First-principles data

Calculations on Fe(110)/Hf-terminated orthorhombic perovskite-type SrHfO3(101) with r2SCAN+rVV10 yield a spacing of 2.10 Å.
Calculations on In(101)/Ti-terminated orthorhombic perovskite-type CaTiO3(010) with r2SCAN+rVV10 yield a spacing of 2.45 Å.